Calculated properties

Task: estimate the r²SCAN result for a Ta interstitial (Taᵢ) in MgAl₂O₄ spinel (space group Fd-3m) (remark: the spin is unsure; a lower state may be missing).
Answer: unpaired-spin count for q = -1 0.0, μ_Ta in the PAW sphere at defect charge state q = +4 0.69 μB, μ_Ta in the PAW sphere at defect charge state q = +3 1.36 μB, μ_Ta in the PAW sphere at defect charge state q = +2 1.96 μB, μ_Ta in the PAW sphere at defect charge state q = +1 1.20 μB and μ_Ta in the PAW sphere at defect charge state q = 0 0.56 μB

Q: What does RPBE give for Si/Pd(111) (single adatom) (remark: the same calculation in r2SCAN+rVV10 missed its lab check on barriers; the slab's magnetism may be an artefact)?
A: The adatom migration barrier for hopping in the most favorable direction is 0.219 eV.

Task: estimate the ωB97M-V/SMD//B3LYP-D4 result for the reaction in which HF₂⁻ cleaves the Ge–N bond of GeF₃-NH₂, a model fragment of an oxidised germanium nitride surface, in an aqueous medium (with 3 extra explicit water molecules and 1 M etchant, via an associative route other than the lowest route identified) (remark: this method missed its lab check; rough, as a constrained structure stands in for a saddle).
Answer: effective activation Gibbs energy at 25 °C (maximum rise above the lowest preceding minimum, reactants included) 87.6 kJ/mol

Q: What does r²SCAN with half a core hole give for an O atom (neighbours Zn at 1.98 Å (which has 4 O), In at 2.11 Å (6 O), In at 2.12 Å (5 O), Zn at 2.21 Å (5 O)) in amorphous indium gallium zinc oxide with an atomic ratio of In:Ga:Zn = 3:2:1 (sample 6, generated by quenching, no defect introduced, smeared by 1 eV, energy axis anchored to the peak position measured for ZnO) (remark: such values missed their lab check; a learned potential made the glass)?
A: The O K-edge onset energy (σ = 0.25 Mb) is 531.06 eV, the intensity-weighted mean energy of the O K-edge absorption (528–548 eV) is 538.67 eV, the O K-edge XAS peak position (1st of 4 peaks) is 532.6 eV, the absorption peak position E_peak at the O K edge (peak 2 of 4) is 537.8 eV, the position of the 3rd of 4 oxygen K-edge X-ray absorption peaks is 541.5 eV and the O K-edge XANES peak energy (peak 4 of 4) is 543.4 eV.

Task: estimate the HISS result for an As-site vacancy complexed with a H interstitial (V_As–Hᵢ) in GaAs (total spin moment of 0 μB in the +2 charge state and 1 μB in the +1 charge state, with a metastable structure in the +1 charge state) (remark: one charge is never the lowest (negative U); this method missed its lab check).
Answer: charge-state transition level (+1/+2) referenced to the VBM 1.00 eV and charge-state transition level (+1/+2) under the CBM 0.72 eV

Task: estimate the r²SCAN result for a Zn atom (bonded to 5 O; 3.82 Å from the defect) at an O vacancy (charge 0; the missing O was bonded to 2 In and 2 Zn; nearest metals In at 1.5 Å, Zn at 1.9 Å, Zn at 2.4 Å, In at 2.5 Å and Zn at 2.9 Å) in amorphous In-Zn oxide (In:Zn = 1:2) (remark: such values missed their lab check; a learned potential made the glass; includes a lasting rearrangement of the glass).
Answer: ⁶⁷Zn quadrupolar coupling constant C_Q 8.4 MHz and ηQ 0.88

Task: estimate the HSE result for Be replacing Al complexed with Sc replacing Al (BeAl–ScAl) in AlN (charge +1, spin 1, about C1 symmetry, nucleus: N with 3 Al at 1.89 Å, with the most spin).
Answer: l = 1 component of the spin population in the atom's PAW sphere 0.487 electrons

Task: estimate the DD-PBE0 on HSE06 geometries result for Mg replacing Hf complexed with Ta replacing Hf (MgHf–TaHf) in monoclinic HfO₂ (space group P2₁/c) (charge -2, spin 1/2, about C1 symmetry, nucleus: O with 1 Ta at 2.02 Å and 2 Hf at 2.06 to 2.11 Å, 2.02 Å from the atom with the most spin).
Answer: ¹⁷O isotropic hyperfine coupling constant 3.25 MHz, anisotropic ¹⁷O hyperfine coupling constant b (A∥ = a + 2b) -3.21 MHz, ¹⁷O quadrupolar coupling constant CQ -1.57 MHz and Voronoi atomic spin population ρ 0.036 electrons